DFT results

[WC] niobium tungsten carbide (Nb₃WC₄) (R3̄m, no. 166): electronic density of states near the Fermi level (within about 0.2 eV) = 0.371 states/eV per atom
[HISS] Sr-Zn-Ga compound SrZnGa (Imm2, no. 44), (010) face, t_film = 11.3 Å (remark: doubtful): electronic density of states near the Fermi level (within about 0.2 eV) = 0.318 states/eV per atom
[HSE12s] yttrium antimonide (Y₂Sb), (001) thin film, about 8 Å thick, with scandium in place of the outermost yttrium: electronic density of states near the Fermi level (within about 0.2 eV) = 0.832 states/eV per atom
[MGGAC] Sc-Pt-Sn compound Sc₅Pt₄Sn (P4/mmm, no. 123): electronic density of states near the Fermi level (within about 0.2 eV) = 0.569 states/eV per atom
[r2SCAN+rVV10] titanium silicide (Ti₅Si) (Cmmm, no. 65): electronic density of states near the Fermi level (within about 0.2 eV) = 0.978 states/eV per atom
[GGA-PBEsol] TaPd2 (Immm): electronic density of states near the Fermi level (within about 0.2 eV) = 0.585 states/eV per atom, mean Fermi velocity ⟨v_F⟩ = 5.261 10⁵ m/s
[GGA-PBEsol] cobalt titanium silicide (CoTi₂Si₂) (P4/mbm, no. 127), (100) face, t_film = 11.8 Å: electronic density of states near the Fermi level (within about 0.2 eV) = 0.550 states/eV per atom
[EV93] Al-Sn compound AlSn₄ (Ccce, no. 68) (remark: doubtful): electronic density of states near the Fermi level (within about 0.2 eV) = 0.496 states/eV per atom
[GGA-PBEsol] Sc-Zr-Ag compound Sc₂Zr₂Ag (I4/mmm, no. 139): electronic density of states near the Fermi level (within about 0.2 eV) = 1.183 states/eV per atom, G_Hill = 33.73 GPa, polycrystalline Young's modulus (Hill) = 89.41 GPa, C11 = 139.4 GPa, C12 = 43.06 GPa, C13 = 72.94 GPa
[r²SCAN] Cs2WBr6 (Fm-3m), (111) surface, 6.1 Å film: electronic density of states near the Fermi level (within about 0.2 eV) = 1.509 states/eV per atom
[HSE] D024 ZrPt3 (P63/mmc), (0001) surface, 16.2 Å film: electronic density of states near the Fermi level (within about 0.2 eV) = 0.207 states/eV per atom
[GGA-PBEsol] (010) Bi₃TeSe₃ surface (P2₁/m, no. 11), t_film = 6.1 Å: electronic density of states near the Fermi level (within about 0.2 eV) = 0.333 states/eV per atom
[r²SCAN] rubidium nickel oxide (Rb₃NiO₂) (P4₂/mnm, no. 136), (100) face, t_film = 12.5 Å: electronic density of states near the Fermi level (within about 0.2 eV) = 0.519 states/eV per atom, largest single-site spin moment (m_max) = 0.966 μ_B
[HSE] Ta-Fe compound TaFe (Pm3̄m, no. 221): electronic density of states near the Fermi level (within about 0.2 eV) = 0.451 states/eV per atom, spin polarization ratio near the Fermi energy = 44.00 %, largest single-site spin moment (m_max) = 2.035 μ_B
[rev-vdW-DF2] VSnSSe₃ (Pm, no. 6), 2D form, 1 monolayer: electronic density of states near the Fermi level (within about 0.2 eV) = 0.604 states/eV per atom, spin polarization ratio near the Fermi energy = 62.33 %, largest single-site spin moment (m_max) = 1.002 μ_B
[r²SCAN] Er-Tl compound ErTl (Pm3̄m, no. 221), (110) face, t_film = 5.3 Å (remark: doubtful): electronic density of states near the Fermi level (within about 0.2 eV) = 3.137 states/eV per atom